| Compound | System | Functional | Remark | Result |
|---|---|---|---|---|
| reaction Ir(Me-amd)(CO)2* → Ir(Me-amd)(CO)* + CO* on Ir(111) precovered with 7.4 Si per nm² | 1.61 nm² cell, Me-amd: N,N'-dimethylacetamidinate | r2SCAN+rVV10//rev-vdW-DF2 | the same calculation in rev-vdW-DF2 missed its lab check on clean surfaces' barriers; the surface itself rearranges; the barrier may be far too high, as the path may not begin at the reactant's lowest pose | activation barrier from the adsorbed reactant 1.96 eV |
| loss of one H atom from adsorbed N2H4 to the Ru(0001) surface, leaving NH2NH* and H*, at a chlorine precoverage of 5.9 atoms per nm² | 1.02 nm² surface supercell | optB88-vdW//rev-vdW-DF2 | the same calculation in rev-vdW-DF2 missed its lab check on clean surfaces' barriers | activation barrier from the adsorbed reactant 1.27 eV; reverse activation barrier from the separately adsorbed products 1.21 eV; energy of the transition state less that on the clean surface, both relative to the gas 0.14 eV |